Calculated properties

thermal ALD of CoSi<sub>2</sub> on Si-terminated CoSi<sub>2</sub>(111) using CoH(PF<sub>3</sub>)<sub>4</sub> and then SiH<sub>3</sub>N(CH<sub>3</sub>)<sub>2</sub>, doses: 10 Pa for 2 s then 100 Pa for 10 s, with 5 s purges
functional: a mean-field microkinetic model on optB88-vdW//rev-vdW-DF2 (worse than guessing on published processes)
remark: this model missed its lab check; growth from the precursor alone may be false; saturation is unsure, as dense layers rebuild the surface; unlimited, CVD-like growth from an endless supply of gas, with solid C favoured; the precursor alone deposits more if its residues can form a compound; not yet steady
net growth per cycle of cobalt at a deposition temperature of 400 °C: 0.28 atoms/nm²
net growth per cycle of silicon at a deposition temperature of 400 °C: 0.55 atoms/nm²